Calculated properties

Compound & Space group & Case & experiment & Functional & Remark & Result \\
\hline
Ga$_{6}$N$_{3}$P$_{2}$As & Pm & - & - & mBEEF & - & D(E) averaged from about 0.4 eV below to about 0.4 eV above E$_{F}$ 0.026 states/eV per atom \\
Tl$_{2}$Cu$_{2}$HfSe$_{4}$ & C2/m & point defect Vac$_\text{Cu}^{×}$, 27-atom cell & - & r2SCAN meta-GGA & - & calculated largest eigenvalue gap in the neighborhood of the Fermi level 0.554 eV; calculated energy gap between occupied and unoccupied states 0.000 eV \\
ScSe2 & C2/m & (001) surface, 20.9 Å film & - & r2SCAN meta-GGA & - & conduction band minimum below the vacuum level 4.5 eV \\
SrGaSb(100) surface & Pnma & 12.1 Å film & - & GGA-PBEsol & - & work function φ 4.0 eV \\
Rb$_{2}$KAs & P6$_{3}$/mmc & point defect P$_\text{As}$, 1 in 8 & - & SCAN+rVV10 & doubtful: it includes the strain energy of another functional's geometry & ΔE$_{sub}$ 0.4 eV \\
Ir3Ni & P4/mmm & (110) surface, 5.7 Å film & - & HSE06 hybrid DFT & - & calculated bandgap energy 0.0 eV \\
Mg$_{4}$Pt$_{2}$Ag & R$\bar{3}$m & point defect Cu$_\text{Ag}$, 1 in 4 & - & TM & doubtful: it includes the strain energy of another functional's geometry & ΔE$_{sub}$ 0.3 eV \\
LaTlSe$_{2}$ & R$\bar{3}$m & point defect Se$_\text{Tl}^{×}$, 28-atom cell & - & GGA-PBEsol & doubtful: two programs disagree under PBEsol & max. atomic spin moment m$_{s}$ 0.859 μ_B \\
Ti$_{2}$NbIn(001) surface & Cmcm & 4.7 Å film & - & HSE12s & doubtful: it includes the strain energy of another functional's geometry & E$_{surf}$ 1.8 J/m² \\
In$_{2}$SeS & - & isolated sheet & - & r2SCAN meta-GGA & - & cell parameter a 3.960 angstrom; cell length b 6.849 angstrom; thickness between the outermost atoms 5.414 angstrom \\
Sr2Mg2SiSn & P21/m & - & - & r2SCAN+rVV10 & - & V/N 28 Å^3/atom \\
Cd2Hg2ZnS5 & F222 & - & - & HSE06 hybrid DFT & - & calculated largest eigenvalue gap in the neighborhood of the Fermi level 1.474 eV; calculated energy gap between occupied and unoccupied states 1.474 eV \\
Zr$_{4}$CN(110) surface & I4$_{1}$md & 10.8 Å film & - & HSE06 hybrid DFT & - & work function φ 3.0 eV \\
Al$_{4}$P$_{2}$BiAs & I$\bar{4}$ & - & - & PET-MAD-S 1.6 (machine-learned potential) & - & heat of formation -0.5 eV/atom \\
Bi$_{3}$Sb$_{3}$S$_{4}$Te$_{5}$ & P1 & point defect Mg$_\text{Bi}$ (next to 3 S and 3 Te), 1 in 6 & - & r2SCAN+D3(BJ) & - & ΔE$_{sub}$ -1.5 eV \\
CoRh$_{2}$Se$_{3}$S & R$\bar{3}$m & - & - & r2SCAN meta-GGA & - & V/N 18 Å^3/atom \\
RhPdAgIn(110) surface & F$\bar{4}$3m & 6.7 Å film & - & GGA-PBEsol & - & work function φ 4.8 eV \\
Al$_{7}$P$_{2}$As$_{5}$ & Imm2 & point defect Sb$_\text{As}$ (site 3 of 3), 1 in 10 & - & PBEsol+SOC & - & ΔE$_{sub}$ 0.9 eV \\
BaFeRhP2 & I-4m2 & - & - & MACE-MPA-0 (machine-learned potential) & - & Voigt–Reuss–Hill shear modulus 40.11 GPa; E$_{VRH}$ 102.5 GPa; elastic constant C$_{11}$ 163.8 GPa; elastic constant C$_{12}$ 56.18 GPa; elastic constant C$_{13}$ 52.45 GPa; elastic constant C$_{33}$ 82.43 GPa \\
MgZnS$_{2}$(010) surface & Pnma & 5.5 Å film & - & HSE06 hybrid DFT & - & conduction band minimum below the vacuum level 3.2 eV \\
Pb$_{3}$CdSSe$_{3}$ & Cm & - & - & GGA-PBEsol & - & bulk modulus 57 GPa \\
NaCl-type CdS & - & vanadium substituting for Cd, 6.25% V & undoped CdS (phase not stated): band gap 2.4 eV (bulk macrocrystals) & revPBE0 & doubtful & calculated largest eigenvalue gap in the neighborhood of the Fermi level 1.579 eV \\
LuPb$_{2}$(101) surface & I4/mmm & 3.6 Å film & - & PET-MAD-S 1.6 (machine-learned potential) & - & E$_{surf}$ 0.5 J/m² \\
BaSr$_{3}$S$_{4}$ & P6$_{3}$/mmc & - & - & MACE-MPA-0 (machine-learned potential) & - & bulk modulus 45 GPa \\
HfZrTaS$_{6}$ & P3m1 & point defect Nb$_\text{Ta}$, 1 in 4 & - & r2SCAN+rVV10 & - & D(E) averaged from about 0.4 eV below to about 0.4 eV above E$_{F}$ 0.267 states/eV per atom \\
Rb$_{2}$HOBr(010) surface & P2$_{1}$/m & 6.6 Å film & - & r2SCAN+rVV10 & - & E$_{surf}$ 0.3 J/m² \\
Li$_{2}$TlAsS$_{4}$ & I$\bar{4}$2m & - & - & GGA-PBEsol & - & calculated largest eigenvalue gap in the neighborhood of the Fermi level 1.221 eV; calculated energy gap between occupied and unoccupied states 1.221 eV \\
A15 Nb$_{3}$Ge & - & - & a = 5.17 Å (A15, prepared from the melt, probably Ge-deficient) & GGA-PBEsol & - & cell parameter a 5.105 angstrom \\
TaWMo$_{2}$Se$_{8}$ & Cm & - & - & GFN1-xTB (tight binding) & - & D(E) averaged from about 0.4 eV below to about 0.4 eV above E$_{F}$ 0.401 states/eV per atom \\
Al5P3As2 & Cm & - & - & GGA-PBEsol & - & heat of formation -0.5 eV/atom \\
Cs2NiPo2 & Immm & - & - & r2SCAN meta-GGA & doubtful & hole eff. mass (directional harmonic avg.) 2.082 m0 \\
MnPdS$_{2}$ & R$\bar{3}$m & - & - & GGA-PBEsol & doubtful: it relaxed to a cell whose proportions differ from the given one's by over 8% & net magnetization 0.5 μB per atom \\